Calculated properties

| formula | case | theory | remark | barrier height ΔE‡ referenced to the adsorbed reactant state [eV] | TS energy relative to isolated reactants [eV] | reverse activation barrier E$_a$,r with respect to the adsorbed products [eV] |
|---|---|---|---|---|---|---|
| α-cristobalite SiO$_2$(101) slab with 4.9 surface NH$_2$ sites per nm² | reaction N-H* + AlMe3 → N-AlMe2* + CH4 (first ligand exchange), 1.63 nm² surface cell | r2SCAN+rVV10 | this method missed its lab check on barriers; the surface is metastable, as it has a lower form | 1.19 | -0.37 | 1.39 |